Calculated properties

## hcp Zn
DFT-LDA results
mean carrier speed at the Fermi energy: 14.88 10⁵ m/s

## Ti$_8$CN$_3$ [C222], +1.2% (001) biaxial strain
DFT (r2SCAN) results
unit cell dimension a: 5.954 Å
unit-cell edge length b: 8.996 Å
lattice parameter c: 5.827 Å
density: 4.650 g/cm3
mean NN distance: 2.078 Å
distance from carbon to the closest atom in its first coordination shell: 2.089 Å